Calculated properties

PBE0 run on NiAs-type manganese selenide, -2% biaxial strain in the (0001) plane (remark: doubtful: the step to a band edge, which was taken from another method's bands, may not hold here) finished: theoretical electronic band gap = 2.30 eV; vs experiment: unstrained MnSe (NaCl type, Fm-3m): band gap = 2.5 eV
GGA-PBEsol run on cubic titanium carbide (remark: without LO-TO splitting) finished: ω_max(Γ) = 542 1/cm